Crystal; System; Functional; Remark; Result
non-crystalline In-Ga oxide of metal composition In:Ga = 1:5; "O atom (bonded to 1 In and 2 Ga; 3.88 Å from the defect) at an O vacancy holding one H (charge -1; as H on metal; the missing O was bonded to 1 In and 2 Ga; nearest metals Ga at 1.7 Å, In at 1.8 Å, Ga at 2.2 Å, Ga at 3.2 Å and Ga at 3.3 Å)"; r2SCAN; "such values missed their lab check; a learned potential made the glass; metals trap two of the electrons, and in HSE06 such forms are almost never as stable as charge +1"; "oxygen-17 quadrupolar coupling C_Q 5.93 MHz; electric field gradient asymmetry parameter 0.35"
amorphous InGaZnO_x (In/Ga/Zn molar ratio 1/4/1); "O atom (bonded to 1 Ga and 2 Zn; 1.92 Å from the defect) at interstitial H (charge +1; as a hydroxyl; nearest metals Ga at 2.4 Å, Zn at 2.5 Å, In at 2.6 Å, In at 2.8 Å and Zn at 3.4 Å)"; HSE06 on r²SCAN geometries; "such values missed their lab check; a learned potential made the glass"; oxygen-17 quadrupolar coupling C_Q -2.80 MHz
non-crystalline In-Zn oxide of metal composition In:Zn = 2:1; "O atom (bonded to 3 In; 3.77 Å from the defect) at an O vacancy (charge 0; the missing O was bonded to 3 In and 1 Zn; nearest metals Zn at 1.8 Å, In at 1.8 Å, In at 2.5 Å, In at 2.7 Å and Zn at 3.8 Å)"; HSE06 on r²SCAN geometries; "such values missed their lab check; a learned potential made the glass; the sign means little, as η is near 1"; oxygen-17 quadrupolar coupling C_Q 4.65 MHz
a-InGaZnO₄ at a low density of 5.24 g/cm³; "O atom (bonded to 2 Ga and 1 Zn; 2.90 Å from the defect) at an O vacancy (charge 0; the missing O was bonded to 2 Ga and 1 Zn; nearest metals Ga at 1.3 Å, Ga at 1.5 Å, Zn at 3.1 Å, Ga at 3.9 Å and In at 3.9 Å)"; HSE06 on r²SCAN geometries; "such values missed their lab check; a learned potential made the glass"; oxygen-17 quadrupolar coupling C_Q 4.15 MHz
non-crystalline Ga-Zn oxide of metal composition Ga:Zn = 2:1; "O atom (bonded to 2 Ga and 1 Zn; 2.73 Å from the defect) at interstitial H (charge +1; as a hydroxyl; nearest metals Zn at 2.3 Å, Ga at 2.4 Å, Zn at 2.8 Å, Ga at 3.0 Å and Ga at 3.1 Å)"; LAK on r²SCAN geometries; "such values missed their lab check; a learned potential made the glass"; oxygen-17 quadrupolar coupling C_Q 5.52 MHz
amorphous InGaZnO_x (In/Ga/Zn molar ratio 4/2/3); "O atom (bonded to 3 In; 3.11 Å from the defect) at an O vacancy with one H 2.8 Å away (charge -1; as H on metal; the missing O was bonded to 3 In; the metals nearest to the vacant site are In at 1.9 Å, In at 2.0 Å, In at 2.5 Å, In at 3.1 Å and In at 3.2 Å)"; LAK on r²SCAN geometries; "such values missed their lab check; a learned potential made the glass; metals trap two of the electrons, and in HSE06 such forms are almost never as stable as charge +1"; oxygen-17 quadrupolar coupling C_Q 4.96 MHz
non-crystalline Ga-Zn oxide of metal composition Ga:Zn = 1:1; "O atom (bonded to 1 Ga and 2 Zn; 2.65 Å from the defect) at interstitial H (charge +1; as a hydroxyl; nearest metals Ga at 2.4 Å, Ga at 2.4 Å, Zn at 2.5 Å, Zn at 2.6 Å and Zn at 2.9 Å)"; LAK on r²SCAN geometries; "such values missed their lab check; a learned potential made the glass"; oxygen-17 quadrupolar coupling C_Q 5.71 MHz
amorphous InGaZnO_x (In/Ga/Zn molar ratio 2/1/3); "O atom (of a hydroxyl; neighbours Ga at 1.89 Å (which has 5 O), Zn at 1.95 Å (4 O); H at 0.985 Å; 0.99 Å from the defect) at interstitial H (charge -1; as a hydroxyl; nearest metals Zn at 2.4 Å, Zn at 2.5 Å, Ga at 2.5 Å, In at 2.8 Å and Ga at 3.0 Å)"; LAK on r²SCAN geometries; "such values missed their lab check; a learned potential made the glass; metals trap two of the electrons, and in HSE06 such forms are almost never as stable as charge +1; includes a lasting rearrangement of the glass"; "oxygen-17 quadrupolar coupling C_Q 5.72 MHz; electric field gradient asymmetry parameter 0.89"